First-principles data

gaseous MnH(CO)3 (name: tricarbonylhydridomanganese) was studied in PBE0-D3(BJ)//ωB97X-D3(BJ) (remark: not checked against measurements), where its anion vertical detachment energy equals 2.07 eV.

a near-interface N dangling bond back-bonded to two Si and one Ga for Si$_3$N$_4$ on polar GaN faces (1.3 Å into the amorphous Si3N4 from interface 1, the Ga face, (0001), of GaN against Si3N4, total charge 0, reaction: N• + H2 → N-H + H) was studied in HISS (remark: one path at one site in one model; the start was held apart, and is no minimum; the H2 is bound to the site; the released atom ends up bonded, not free; a doubtful saddle; no saddle lies above both ends; not checked against measurements), where its forward barrier height equals 0.00 eV.